Relaxed structures from a DFT study of the reaction Si-N + H2S → Si-SH + H-N of one molecule with one Si-N bond in amorphous Si2N2O

They can include metastable forms, forms that only their symmetry keeps from distorting, and reference structures, such as a clean host or a free molecule. Many lattices were held, and may come from another functional. Learned potentials proposed many of the starting structures, and made any amorphous part.

A cell of the film with the gas or its products, at a minimum along the reaction's path (2 H, 44 N, 22 O, 1 S and 44 Si atoms), relaxed in r2SCAN+rVV10:
113
Lattice="11.0211 -0.1372 0.0608 -0.1372 10.9211 0.0347 0.0607 0.0347 10.7902" pbc="T T T"
N 10.354 7.406 0.219
Si 1.727 1.787 0.313
Si 2.302 8.087 0.394
N 6.602 2.181 0.473
Si 9.267 6.178 0.756
O 5.848 7.027 0.826
N 3.026 0.794 0.883
Si 5.608 3.571 0.905
N 9.792 4.473 0.947
N 3.092 6.618 0.943
Si 6.256 0.601 1.13
O 9.802 9.877 1.186
O 1.254 2.941 1.33
Si 10.659 8.528 1.442
N 1.36 8.853 1.555
Si 0.065 3.912 1.814
O 7.562 0.083 1.94
N 4.497 2.833 2.047
N 8.291 6.781 2.124
O 5.138 0.234 2.243
N 6.053 4.778 2.17
O 0.954 5.218 2.207
Si 6.582 6.438 2.168
Si 3.884 1.27 2.308
Si 2.419 5.91 2.396
O 0.806 0.755 2.816
N 10.538 7.921 3.004
N 10.27 2.885 3.123
Si 4.802 4.093 3.155
O 3.48 4.991 3.178
Si 1.204 8.43 3.223
O 6.066 7.209 3.539
Si 7.607 0.094 3.582
Si 9.275 7.029 3.649
N 2.031 7.012 3.667
Si 10.621 1.314 3.792
N 3.439 0.914 3.948
N 9.277 0.232 4.046
O 7.729 3.326 3.971
O 9.419 5.44 3.98
Si 1.788 0.478 4.142
Si 9.24 3.837 4.087
N 1.467 9.676 4.335
N 6.379 1.065 4.371
N 7.347 9.46 4.408
O 5.237 3.587 4.632
Si 6.067 8.348 4.723
Si 4.872 0.281 4.872
Si 6.587 2.693 4.919
N 4.706 9.436 4.938
N 0.707 1.468 5.102
Si 8.904 9.669 5.105
N 9.259 7.938 5.25
Si 1.859 6.455 5.306
O 9.71 3.538 5.593
O 2.626 5.079 5.697
N 0.215 6.3 5.919
Si 1.681 9.28 5.964
N 2.557 7.802 6.113
N 5.561 7.408 6.223
Si 4.163 8.381 6.223
Si 10.36 4.712 6.543
Si 10.402 7.568 6.541
O 9.243 10.337 6.546
O 2.374 10.671 6.457
N 4.901 0.739 6.567
N 6.923 2.783 6.598
Si 0.84 2.17 6.662
N 0.289 9.141 6.839
N 0.615 3.889 7.029
Si 2.31 4.165 7.026
N 2.515 2.428 7.101
H 7.577 8.858 7.174
H 7.229 10.711 7.213
N 8.817 5.126 7.322
Si 5.808 1.832 7.521
Si 3.632 10.761 7.511
Si 7.465 4.064 7.649
N 3.98 9.149 7.737
Si 10.42 10.299 7.683
N 10.952 1.081 7.827
N 6.03 5.042 7.848
Si 5.852 6.733 7.826
S 7.066 9.704 8.057
O 3.214 4.832 8.211
N 10.066 7.231 8.201
O 7.306 7.222 8.336
N 4.764 2.761 8.496
Si 8.664 6.388 8.517
Si 3.197 2.132 8.64
O 6.696 1.124 8.671
Si 4.729 4.415 8.777
N 3.412 0.472 8.985
Si 3.411 8.255 9.037
N 4.593 6.968 9.116
N 7.977 3.371 9.177
N 10.373 9.648 9.293
Si 10.542 1.778 9.356
Si -0.025 8.138 9.374
O 10.541 3.385 9.491
N 1.7 7.902 9.524
Si 7.577 1.862 9.796
O 2.369 2.75 9.872
N 9.063 1.033 10.018
Si 9.229 4.148 10.135
N 8.612 5.741 10.065
N 0.433 1.066 10.487
N 4.982 4.662 10.484
N 3.603 9.093 10.548
Si 3.833 10.757 10.546
Si 10.022 10.725 10.602
O 5.483 10.825 10.689
Si 4.673 6.348 10.802

A cell of the film with the gas or its products, at a minimum along the reaction's path (2 H, 44 N, 22 O, 1 S and 44 Si atoms), relaxed in r2SCAN+rVV10:
113
Lattice="11.0211 -0.1372 0.0608 -0.1372 10.9211 0.0347 0.0607 0.0347 10.7902" pbc="T T T"
N 10.386 7.439 0.193
Si 1.759 1.856 0.275
N 6.673 2.186 0.416
Si 2.336 8.091 0.367
Si 9.244 6.238 0.688
O 5.798 7.003 0.833
N 2.991 0.808 0.893
Si 5.67 3.56 0.871
N 9.765 4.527 0.884
N 3.077 6.591 0.893
Si 6.303 0.616 1.106
O 9.963 9.968 1.186
O 1.215 2.986 1.281
Si 10.711 8.554 1.425
N 1.412 8.846 1.54
Si 0.021 3.946 1.779
O 7.602 0.172 1.993
N 4.557 2.814 2.005
N 6.076 4.774 2.15
N 8.281 6.834 2.075
O 5.162 0.208 2.202
O 0.919 5.244 2.209
Si 6.58 6.438 2.153
Si 3.918 1.263 2.276
Si 2.403 5.907 2.371
O 0.746 0.776 2.787
N 10.567 7.937 2.985
N 10.229 2.893 3.085
Si 4.807 4.089 3.112
O 3.458 4.949 3.114
Si 1.241 8.443 3.206
O 6.051 7.22 3.507
Si 7.598 0.127 3.631
Si 9.271 7.068 3.608
N 2.076 7.027 3.657
Si 10.59 1.33 3.81
N 3.441 0.948 3.91
O 9.395 5.471 3.926
O 7.717 3.358 3.96
Si 1.783 0.514 4.065
Si 9.227 3.869 4.058
N 9.248 0.254 4.21
N 1.519 9.714 4.285
N 6.346 1.102 4.356
N 7.275 9.491 4.43
O 5.222 3.618 4.607
Si 6.008 8.359 4.687
Si 4.855 0.299 4.849
Si 6.571 2.724 4.899
N 4.648 9.454 4.894
N 0.743 1.504 5.065
N 9.191 7.94 5.215
Si 8.767 9.661 5.248
Si 1.864 6.503 5.304
O 9.738 3.577 5.552
O 2.657 5.145 5.708
N 0.21 6.345 5.868
Si 1.626 9.353 5.928
N 2.495 7.877 6.143
N 5.492 7.421 6.161
Si 4.121 8.425 6.2
Si 10.387 4.747 6.507
Si 10.365 7.608 6.474
O 2.36 10.679 6.498
N 4.922 0.724 6.552
Si 0.857 2.186 6.632
N 6.947 2.8 6.564
N 0.142 9.278 6.658
O 8.853 10.151 6.825
N 0.652 3.919 6.985
Si 2.35 4.182 7.008
N 2.533 2.441 7.111
N 8.853 5.159 7.289
Si 5.913 1.762 7.489
Si 3.641 10.779 7.512
Si 7.51 4.083 7.6
N 10.85 1.118 7.722
Si 5.884 6.773 7.746
N 4.09 9.185 7.736
Si 10.281 10.327 7.659
N 6.101 5.085 7.837
O 7.37 7.381 8.006
O 3.31 4.8 8.177
N 10.107 7.279 8.155
Si 8.657 6.484 8.429
O 6.878 0.981 8.541
N 4.874 2.711 8.479
Si 3.265 2.154 8.632
Si 4.822 4.379 8.742
N 3.387 0.486 8.976
Si 3.472 8.289 9.024
N 7.988 3.368 9.12
N 4.646 6.993 9.093
H 7.374 9.693 9.122
Si 10.553 1.835 9.282
Si -0.003 8.175 9.348
N 10.398 9.686 9.268
O 10.552 3.446 9.432
N 1.737 7.967 9.485
Si 7.625 1.832 9.726
O 2.506 2.818 9.891
N 9.136 1.083 10.009
N 8.584 5.808 9.981
Si 9.218 4.2 10.062
S 7.597 9.109 10.31
N 0.52 1.129 10.354
N 5.035 4.645 10.448
H 6.307 8.805 10.492
Si 3.792 10.794 10.544
O 5.552 0.067 10.606
N 3.658 9.108 10.552
Si 10.112 10.788 10.579
Si 4.667 6.312 10.763

A cell of the film with the gas or its products, at a minimum along the reaction's path (2 H, 44 N, 22 O, 1 S and 44 Si atoms), relaxed in r2SCAN+rVV10:
113
Lattice="11.0211 -0.1372 0.0608 -0.1372 10.9211 0.0347 0.0607 0.0347 10.7902" pbc="T T T"
N 10.359 7.445 0.222
Si 1.812 1.795 0.266
Si 2.336 8.036 0.395
N 6.706 2.202 0.679
Si 9.261 6.238 0.761
O 5.862 6.947 0.783
N 3.046 0.765 0.888
N 9.847 4.546 0.95
N 3.115 6.546 0.929
Si 5.629 3.55 0.971
Si 6.268 0.581 1.175
O 9.938 9.931 1.219
O 1.208 2.897 1.272
Si 10.711 8.531 1.456
N 1.413 8.805 1.57
Si 0.072 3.894 1.821
O 7.561 -0.016 1.957
N 4.489 2.82 2.1
N 8.273 6.8 2.125
N 6.065 4.751 2.22
Si 6.57 6.414 2.157
O 5.145 0.224 2.286
Si 3.876 1.245 2.313
O 1.014 5.135 2.276
Si 2.463 5.867 2.414
O 0.745 0.721 2.808
N 10.559 7.87 2.996
N 10.236 2.856 3.107
Si 4.825 4.066 3.221
O 3.528 4.989 3.245
Si 1.227 8.383 3.23
O 6.004 7.176 3.501
Si 7.577 0.019 3.598
Si 9.268 7.011 3.641
N 2.056 6.975 3.672
Si 10.573 1.275 3.798
N 3.387 0.877 3.924
O 7.721 3.241 4.014
O 9.367 5.409 3.957
N 9.226 0.196 4.123
Si 1.742 0.446 4.121
Si 9.22 3.809 4.083
N 1.449 9.646 4.325
N 6.349 0.99 4.397
N 7.293 9.392 4.408
O 5.266 3.554 4.719
Si 5.998 8.292 4.694
Si 4.794 0.232 4.858
Si 6.566 2.594 4.927
N 4.637 9.374 4.905
N 0.674 1.442 5.094
N 9.222 7.892 5.236
Si 8.815 9.607 5.171
Si 1.83 6.413 5.304
O 9.688 3.52 5.596
O 2.618 5.059 5.726
N 0.18 6.276 5.889
Si 1.617 9.259 5.959
N 2.474 7.772 6.116
N 5.488 7.338 6.187
Si 4.088 8.318 6.194
N 4.733 0.766 6.485
Si 10.363 4.696 6.541
Si 10.371 7.55 6.522
O 2.273 10.644 6.483
H 7.984 2.011 6.614
Si 0.812 2.139 6.657
N 7.108 2.565 6.668
O 9.06 10.201 6.658
N 0.203 9.157 6.793
H 6.317 9.551 6.762
N 0.618 3.87 7.012
Si 2.327 4.109 7.039
N 2.471 2.375 7.135
N 8.842 5.1 7.355
Si 3.575 10.716 7.478
Si 5.963 1.321 7.646
N 3.914 9.094 7.695
Si 10.33 10.285 7.684
N 10.817 1.097 7.782
Si 7.534 4.023 7.76
N 6.1 4.972 7.848
Si 5.862 6.691 7.788
S 6.649 10.215 7.872
O 3.329 4.707 8.186
N 10.085 7.223 8.192
O 7.327 7.309 8.157
N 4.883 2.586 8.398
Si 8.647 6.437 8.49
Si 3.282 2.074 8.609
Si 4.827 4.222 8.754
N 3.42 0.409 8.978
O 6.863 1.288 8.996
Si 3.428 8.219 9.029
N 4.617 6.928 9.09
N 8.112 3.42 9.281
N 10.334 9.651 9.297
Si 10.616 1.809 9.36
Si -0.025 8.146 9.371
O 10.674 3.423 9.523
N 1.704 7.886 9.531
O 2.553 2.758 9.888
Si 7.75 1.978 10.058
Si 9.37 4.249 10.125
N 8.631 5.811 10.054
N 9.218 1.132 10.208
N 0.614 1.018 10.336
N 5.044 4.572 10.466
N 3.638 9.045 10.546
Si 3.841 10.719 10.545
Si 10.15 10.756 10.623
O 5.47 10.858 10.73
Si 4.691 6.265 10.754

A cell of the film after the reaction (2 H, 44 N, 22 O, 1 S and 44 Si atoms), relaxed in r2SCAN+rVV10:
113
Lattice="11.0211 -0.1372 0.0608 -0.1372 10.9211 0.0347 0.0607 0.0347 10.7902" pbc="T T T"
N 10.328 7.442 0.235
Si 1.817 1.803 0.277
Si 2.317 8.029 0.407
N 6.668 2.183 0.617
Si 9.238 6.225 0.773
O 5.846 6.953 0.801
N 3.045 0.763 0.89
N 3.103 6.543 0.935
Si 5.623 3.544 0.966
N 9.82 4.53 0.957
Si 6.258 0.567 1.149
O 9.928 9.933 1.232
O 1.208 2.905 1.281
Si 10.688 8.525 1.47
N 1.391 8.795 1.577
Si 0.059 3.893 1.825
O 7.562 0.007 1.941
N 4.494 2.806 2.099
N 8.257 6.795 2.14
N 6.052 4.747 2.221
Si 6.553 6.415 2.176
O 5.141 0.202 2.263
Si 3.88 1.232 2.314
O 0.988 5.149 2.265
Si 2.445 5.862 2.415
O 0.733 0.725 2.821
N 10.539 7.871 3.013
N 10.234 2.864 3.123
Si 4.811 4.059 3.217
O 3.5 4.964 3.237
Si 1.209 8.377 3.238
O 5.994 7.17 3.528
Si 7.573 0.018 3.584
N 2.042 6.968 3.674
Si 9.244 7.024 3.664
Si 10.566 1.283 3.817
N 3.384 0.866 3.922
O 7.717 3.242 4.014
O 9.347 5.42 3.986
N 9.211 0.213 4.144
Si 1.736 0.443 4.128
Si 9.213 3.817 4.096
N 1.435 9.642 4.33
N 6.334 0.987 4.383
N 7.303 9.38 4.364
O 5.253 3.55 4.716
Si 6.003 8.302 4.719
Si 4.788 0.227 4.864
Si 6.556 2.591 4.914
N 4.634 9.376 4.917
N 0.677 1.448 5.105
Si 8.784 9.626 5.204
Si 1.828 6.414 5.309
N 9.21 7.91 5.267
O 9.685 3.522 5.609
O 2.622 5.064 5.734
N 0.177 6.281 5.904
Si 1.618 9.254 5.961
N 2.477 7.771 6.11
N 5.476 7.331 6.197
Si 4.09 8.322 6.208
N 4.711 0.777 6.493
Si 10.366 7.554 6.541
O 2.256 10.659 6.466
H 7.984 2.024 6.591
Si 10.365 4.697 6.552
Si 0.831 2.143 6.669
N 7.102 2.566 6.654
O 9.1 10.234 6.681
N 0.221 9.145 6.823
N 0.627 3.873 7.018
Si 2.337 4.114 7.045
N 2.491 2.385 7.147
N 8.838 5.103 7.36
S 6.521 10.122 7.416
Si 3.541 10.726 7.478
Si 5.987 1.305 7.63
Si 7.529 4.025 7.747
N 3.856 9.1 7.705
Si 10.373 10.292 7.701
N 10.852 1.1 7.804
N 6.1 4.977 7.848
Si 5.851 6.699 7.794
O 3.352 4.69 8.191
N 10.065 7.228 8.209
O 7.313 7.315 8.188
N 4.929 2.561 8.447
H 7.45 9.958 8.363
Si 8.633 6.432 8.503
Si 3.304 2.081 8.624
Si 4.848 4.213 8.764
O 6.969 1.156 8.91
N 3.407 0.413 8.982
Si 3.399 8.213 9.037
N 4.605 6.936 9.098
N 8.086 3.402 9.265
N 10.333 9.657 9.315
Si 10.623 1.815 9.374
Si -0.042 8.141 9.39
O 10.655 3.43 9.523
N 1.683 7.868 9.547
O 2.563 2.765 9.899
Si 7.735 1.945 10.015
Si 9.339 4.232 10.133
N 8.608 5.795 10.064
N 9.224 1.142 10.225
N 0.618 1.026 10.354
N 5.044 4.578 10.47
Si 3.828 10.712 10.544
N 3.612 9.043 10.553
Si 10.155 10.766 10.643
O 5.468 10.835 10.698
Si 4.681 6.269 10.762

A cell of the film with the gas or its products, at a minimum along the reaction's path (2 H, 44 N, 22 O, 1 S and 44 Si atoms), relaxed in r2SCAN+rVV10:
113
Lattice="11.2643 -0.0167 0.0338 -0.0167 10.9049 0.0564 0.0338 0.0564 10.6655" pbc="T T T"
N 0.936 2.77 0.148
Si 6.045 7.461 0.155
N 2.342 8.094 0.245
Si 0.905 9.005 0.3
Si 8.757 5.952 0.444
Si 0.38 1.137 0.516
O 1.706 5.404 0.503
N 7.06 6.258 0.841
N 6.495 10.713 0.936
N 3.414 3.25 1.021
N 1.244 10.572 1.05
Si 1.801 3.884 1.081
Si 4.975 9.843 1.062
Si 6.469 4.735 1.254
Si 1.848 6.846 1.281
O 5.325 8.272 1.383
N 0.313 7.734 1.548
O 5.646 2.239 1.602
O 10.615 1.131 1.794
N 9.637 5.667 1.876
Si 6.701 1.045 2.044
O 8.214 1.598 2.109
O 5.022 4.837 2.119
O 7.55 4.008 2.176
N 3.99 10.625 2.169
Si 4.481 3.097 2.299
Si 2.305 10.494 2.456
O 1.201 3.969 2.601
N 2.911 6.64 2.603
Si 10.444 6.987 2.691
Si 9.422 0.758 2.808
O 8.738 10.177 2.869
Si 8.822 4.609 2.969
O 9.102 7.755 3.228
O 2.126 9.109 3.34
Si 4.338 5.893 3.389
N 6.071 0.685 3.517
O 2.418 0.776 3.511
N 10.02 3.62 3.546
Si 4.204 0.676 3.644
N 4.266 2.495 3.833
Si 0.261 4.47 3.899
Si 2.974 7.84 3.864
Si 8.415 9.008 3.966
N 11.238 6.241 4.134
N 4.673 7.431 4.074
O 8.083 5.292 4.243
N 9.862 1.017 4.459
H 2.73 3.433 4.494
S 2.528 4.774 4.506
N 5.221 4.925 4.511
N 6.792 9.115 4.628
Si 10.133 2.626 4.927
Si 6.271 10.75 4.983
Si 4.984 3.347 5.144
Si 6.776 5.09 5.162
N 4.507 10.788 5.211
Si 5.764 7.926 5.33
N 9.289 9.389 5.331
N 0.304 3.46 5.38
N 2.334 7.349 5.41
Si 0.681 6.895 5.639
N 6.586 3.397 5.736
H 3.015 5.049 5.724
Si 9.176 0.122 5.825
N 7.448 0.617 6.046
N 6.766 6.636 5.976
N 9.149 2.681 6.281
O 4 3.114 6.429
Si 7.518 2.275 6.605
N 4.617 8.492 6.554
Si 3.784 10.084 6.564
O 0.807 5.645 6.698
N 0.111 8.149 6.698
Si 3.374 7.305 6.838
Si 9.823 8.829 6.812
O 2.139 10.005 6.794
Si 0.604 4.062 6.955
O 8.87 5.289 7.107
N 3.876 5.729 7.283
N 10.025 10.531 7.334
Si 7.748 6.479 7.374
Si 9.194 3.747 7.612
O 4.27 0.182 7.68
Si 3.377 4 7.654
N 8.667 7.926 7.781
Si 1.28 8.937 7.776
N 1.823 3.354 7.955
N 7.76 3.001 8.256
N 10.729 3.704 8.255
N 2.617 7.972 8.251
N 6.683 5.662 8.503
Si 4.944 5.719 8.694
O 6.561 0.198 8.945
Si 10.429 10.643 8.988
Si 4.924 0.212 9.121
Si 0.567 2.762 9.129
N 4.252 4.162 9.057
Si 7.258 4.227 9.325
N 0.398 9.403 9.257
Si 8.661 8.376 9.449
N 11.145 1.159 9.537
Si 3.541 8.253 9.698
O 4.509 1.605 9.826
N 4.732 6.992 9.826
N 9.051 10.048 9.856
N 7.08 8.586 10
O 8.655 4.699 10.113
N 4.346 9.784 10.091
Si 7.347 10.288 10.173
Si 4.593 3.124 10.329
O 9.444 7.242 10.307
N 6.152 3.877 10.557

A cell of the film after the reaction (2 H, 44 N, 22 O, 1 S and 44 Si atoms), relaxed in r2SCAN+rVV10:
113
Lattice="11.2643 -0.0167 0.0338 -0.0167 10.9049 0.0564 0.0338 0.0564 10.6655" pbc="T T T"
N 0.975 2.756 0.106
Si 6.025 7.468 0.169
N 2.33 8.104 0.249
Si 0.89 9.012 0.301
Si 8.733 5.95 0.447
Si 0.378 1.148 0.5
O 1.698 5.416 0.459
N 7.034 6.263 0.867
N 6.486 10.709 0.935
N 3.417 3.303 1.044
N 1.235 10.581 1.046
Si 1.779 3.901 1.058
Si 4.961 9.851 1.056
Si 6.452 4.737 1.287
Si 1.815 6.844 1.265
O 5.3 8.283 1.39
N 0.29 7.742 1.536
O 5.651 2.233 1.609
O 10.615 1.152 1.784
N 9.641 5.665 1.857
Si 6.701 1.035 2.044
O 8.213 1.58 2.108
O 7.603 3.972 2.085
N 3.982 10.639 2.163
Si 4.482 3.077 2.311
O 5.083 4.768 2.323
O 1.092 3.962 2.513
Si 2.296 10.505 2.451
N 2.84 6.616 2.61
Si 10.438 6.98 2.69
Si 9.43 0.754 2.803
Si 8.839 4.586 2.925
O 8.754 10.166 2.862
O 9.085 7.738 3.222
O 2.125 9.115 3.326
N 6.073 0.664 3.516
O 2.422 0.783 3.514
Si 4.154 5.799 3.476
Si 4.207 0.661 3.642
N 10.017 3.647 3.584
N 4.294 2.482 3.85
Si 0.333 4.473 3.905
Si 2.933 7.828 3.862
Si 8.407 8.997 3.952
O 7.984 5.293 4.127
N 11.228 6.253 4.133
N 4.623 7.35 4.091
H 2.671 3.413 4.346
N 9.856 1.019 4.455
N 6.771 9.089 4.601
S 2.499 4.707 4.665
N 5.121 4.952 4.765
Si 10.128 2.631 4.936
Si 6.266 10.726 4.979
Si 4.974 3.238 5.208
Si 6.836 5.057 5.199
N 4.505 10.784 5.213
Si 5.739 7.908 5.305
N 9.264 9.382 5.328
N 0.29 3.449 5.394
N 2.3 7.373 5.418
H 4.712 5.388 5.642
Si 0.654 6.902 5.638
N 6.619 3.353 5.679
Si 9.173 0.119 5.816
N 7.437 0.59 6.048
N 6.765 6.622 5.967
N 9.152 2.639 6.31
O 4.087 3.028 6.537
N 4.608 8.489 6.541
Si 7.523 2.238 6.614
Si 3.781 10.082 6.569
O 0.719 5.679 6.726
N 0.096 8.169 6.694
Si 3.35 7.311 6.822
Si 9.806 8.829 6.81
O 2.138 10.009 6.807
Si 0.585 4.086 6.944
O 8.81 5.253 7.053
N 3.926 5.743 7.226
N 10.005 10.528 7.331
Si 7.733 6.478 7.378
Si 9.178 3.731 7.623
Si 3.35 4.03 7.608
O 4.272 0.186 7.677
N 8.655 7.913 7.781
Si 1.266 8.937 7.774
N 1.806 3.373 7.926
N 2.604 7.961 8.249
N 7.719 3.004 8.255
N 10.712 3.72 8.261
N 6.661 5.667 8.502
Si 4.924 5.74 8.698
O 6.543 0.219 8.955
Si 10.415 10.644 8.983
Si 4.905 0.24 9.127
Si 0.565 2.765 9.104
N 4.176 4.214 9.054
Si 7.219 4.233 9.334
N 0.387 9.407 9.257
Si 8.64 8.376 9.449
N 11.126 1.164 9.524
Si 3.524 8.265 9.699
O 4.485 1.645 9.815
N 4.717 7.009 9.83
N 9.033 10.047 9.848
N 7.059 8.587 10
O 8.621 4.705 10.102
N 4.326 9.804 10.09
Si 7.331 10.291 10.169
Si 4.537 3.171 10.315
O 9.415 7.24 10.306
N 6.086 3.927 10.567
